Calculated properties

Compound & System & Theory & Mean in-plane Born effective charge of Ga (plane normal to c) [e] & Average Born effective charge of Ga along the c axis [e] & Mean in-plane Born effective charge of Ca (plane normal to c) [e] & Average Born effective charge of Ca along the c axis [e] & Mean in-plane Born effective charge of Zr (plane normal to c) [e] & Average Born effective charge of Zr along the c axis [e] \\
\hline
GaN (wurtzite), Ca content 16.7% and Zr content 16.7% of cation sites & (0001) film at 0% biaxial strain, one quasi-random Ga32Ca8Zr8N48 cell & r²SCAN+rVV10 & 2.73 & 2.81 & 2.20 & 2.31 & 3.81 & 4.11 \\